With r2SCAN, we obtain for a neutral Sc antisite on the Hf site (Sc$_{\mathrm{Hf}}$) (next to 12 Al, 3 Hf and 1 Sc) in ScHf$_{3}$Al$_{8}$ [P3m1] (36-site supercell) a mean outward shift of the defect site's first shell of neighbours of 0.012 Å and a largest shift of a host atom of 0.018 Å. With r2SCAN, we obtain for a neutral O vacancy (V$_{\mathrm{O}}$) (site 1 of 2) in Ac$_{2}$ZnMnO$_{6}$ [C2/m] (30-site supercell) a mean outward shift of the defect site's first shell of neighbours of -0.080 Å and a largest shift of a host atom of 0.127 Å. With r2SCAN, we obtain for a neutral N vacancy (next to 2 Ge and 2 Si) in HfGe3Si2N8 [R3m] (28-atom cell) a mean outward shift of the defect site's first shell of neighbours of 0.040 Å and a largest shift of a host atom of 0.186 Å. With r2SCAN, we obtain for a neutral Sn vacancy (V$_{\mathrm{Sn}}$) (site 2 of 2) in SnSi$_{3}$ [P3m1] (32-site supercell) (remark: doubtful: a label or description may not fit the structure that was computed) a mean outward shift of the defect site's first shell of neighbours of -0.827 Å and a largest shift of a host atom of 2.889 Å.